First-principles data

When ZrN (Fm-3m) is measured, the shear modulus is 160 GPa, the C11 is 471 GPa (rock salt), the Poisson's ratio is 0.25 and the Debye temperature is 515 K (B1, calorimetric, computed per mole of metal atoms only, low-temperature specific heat). DFT (PBEsol) gives rock-salt ZrN (Fm-3m, No. 225) (remark: doubtful) an arithmetic mean of the Voigt and Reuss shear moduli of 165.1 GPa, a c11 of 598.1 GPa, a polycrystalline Poisson's ratio ν (Hill average) of 0.247, a longitudinal sound speed in the polycrystalline material of 8.125 km/s, a transverse wave speed c_T in a polycrystalline solid of 4.708 km/s and a Debye temperature from elastic constants of 684.7 K.